Computed values

With HSE06@PBE, we obtain for zincblende SiGe(110) surface (film thickness: 21.8 Å, termination: H) a valence band maximum below the vacuum level of 4.80 eV. With r2SCAN meta-GGA, we obtain for HfTiO4(001) surface [P2/c] (film 5.1 angstroms in thickness) a surface energy γ of 1.25 J/m^2. With PET-OMat-S+D3(BJ) (machine-learned potential), we obtain for Ga2TeSe [P-6m2] an E_f of -0.41 eV per atom. Calculations on SrSnP [P4/nmm] with DFT (PBEsol) yield a mean atomic volume of 27.7 Å3/atom. With r2SCAN meta-GGA, we obtain for NaLiAl2O4 [C222_1] an E_f of -2.87 eV per atom. With DFT (PBE), we obtain for a neutral N vacancy (next to 4 Al) in GaAl2N3 [Cmc21] (24-atom cell, from the pure elements) a ΔE_f of 5.60 eV. With r2SCAN meta-GGA, we obtain for a neutral Zr vacancy in ZrBr3 [P63/mcm] (24-atom cell, Zr-rich) (remark: doubtful: it includes the strain energy of another functional's geometry) a ΔE_f of 1.56 eV. With r2SCAN meta-GGA, we obtain for GeSnO4(001) surface [P2_1/c] (film 5.1 angstroms in thickness) a CBM depth below vacuum of 6.02 eV. Calculations on Hf2AlTiC4 [Pmmm] with PBEsol+SOC yield a density of electronic states g(E) within roughly 0.4 eV on either side of the Fermi level of 0.284 states/eV per atom. With TPSS, we obtain for Li2ClBr(110) surface [P4/mmm] (film 21.4 angstroms in thickness) a valence band maximum below the vacuum level of 6.93 eV. With rev-vdW-DF2, we obtain for Sn2Ge2Se3Te [Pm] a mean atomic volume of 27.0 Å3/atom. With DFT (PBEsol), we obtain for TiAl(11-20) surface [P-6m2] (film 8.5 angstroms in thickness) a work function of 3.44 eV. Calculations on the (100) surface of B2Te5 [I4/m] (4.0 Å film) with DFT (PBE) yield a mean nearest-neighbor separation of 2.386 angstrom, a separation of the film's two opposite outermost atomic planes of 2.381 angstrom and a smallest interatomic separation of 2.264 angstrom. With PW91, we obtain for Sc3AlN4(11-20) surface [R-3m] (film 7.8 angstroms in thickness) a valence band maximum below the vacuum level of 3.15 eV. Calculations on InGa5As6 [P31m] with HSE06@PBE yield a calculated E_g of 0.95 eV. Calculations on Y4P2S3 [P-6m2] with r2SCAN meta-GGA yield a mean atomic volume of 24.9 Å3/atom. With LDA (VWN), we obtain for tellurobismuthite (Bi2Te3) a hole effective mass (harmonic mean over directions) of 0.143 m₀. In the lab, it shows a hole mass of 0.21 m_e (300 K). Calculations on HfZrSnSe6 [P3m1] with PBE+D3(BJ) yield a calculated E_LUMO − E_HOMO of 0.190 eV. With PET-OMat-S (machine-learned potential), we obtain for Te substituting for Cl in Li3OCl [Pm-3m] (1 in 8) a substitution energy of 3.40 eV. With DFT-LDA, we obtain for Sn2SeS3 [P1] a hole effective mass (harmonic mean over directions) of 0.411 m₀ and a mixing enthalpy with respect to I-42d SnS2 and I-42d SnSe2 of 2.466 meV/atom. With r2SCAN meta-GGA, we obtain for AlInGa4P4As2(010) surface [Cm] (film 5.9 angstroms in thickness) (remark: doubtful: it includes the strain energy of another functional's geometry) a surface energy γ of 0.90 J/m^2. Calculations on a sheet of HfZrTaSe6 [Cm] (2 layers) with DFT-LDA yield a density of electronic states g(E) within roughly 0.2 eV on either side of the Fermi level of 0.330 states/eV per atom. Calculations on a carbon substitutional on nitrogen (next to 4 Hf and 2 Ti) in Hf2ZrTiN4 [Pmmm] (6.25% C-doped) with DFT (PBEsol) yield a density of electronic states g(E) within roughly 0.4 eV on either side of the Fermi level of 0.329 states/eV per atom. Calculations on NiAs-type PtBi(11-20) surface (film 6.5 angstroms in thickness) with DFT (PBEsol) yield a mean nearest-neighbor separation of 2.764 angstrom, a separation of the film's two opposite outermost atomic planes of 4.367 angstrom and a smallest interatomic separation of 2.738 angstrom. With DFT (PBE), we obtain for the (101) surface of TiV4Si3 [I4/mcm] (6.3 Å film) a density of electronic states g(E) within roughly 0.2 eV on either side of the Fermi level of 1.028 states/eV per atom. With DFT (PBEsol), we obtain for the (11-20) surface of MgSnN2 [P3m1] (5.1 Å film) a surface energy γ of 1.49 J/m^2. Calculations on TiIn(11-20) surface [P-6m2] (film 4.6 angstroms in thickness) with DFT (PBEsol) yield a density of electronic states g(E) within roughly 0.2 eV on either side of the Fermi level of 0.917 states/eV per atom, a spin polarization ratio near the Fermi energy of 19.22 % and a maximum local spin moment of 0.792 Bohr magnetons. Calculations on rocksalt PbSe(001) surface (film 9.1 angstroms in thickness) with DFT (PBEsol) yield a mean nearest-neighbor separation of 2.962 angstrom, a separation of the film's two opposite outermost atomic planes of 5.990 angstrom and a smallest interatomic separation of 2.929 angstrom. With PBE+D3(BJ), we obtain for a neutral S vacancy (next to 3 Ti) in TiSnS4 [P-3m1] (24-atom cell) a total spin magnetic moment of the cell of 1.93 Bohr magnetons and a maximum local spin moment of 0.489 Bohr magnetons. With DFT (PBEsol), we obtain for Cr3Si(110) surface [Fm-3m] (film 4.0 angstroms in thickness) (remark: doubtful) a mean nearest-neighbor separation of 2.337 angstrom, a separation of the film's two opposite outermost atomic planes of 2.264 angstrom and a smallest interatomic separation of 2.301 angstrom. With HSE06@PBE, we obtain for a sheet of Bi2Sb2Se3Te3 [Cm] (1 layer) (remark: doubtful) a CBM depth below vacuum of 4.61 eV. Calculations on a neutral tellurium vacancy defect (3-fold site) in Sc2Te3 [R-3m] (35-atom cell, Te-rich growth conditions) with MACE-MPA-0+D3(BJ) (machine-learned potential) yield a ΔE_f of 2.60 eV.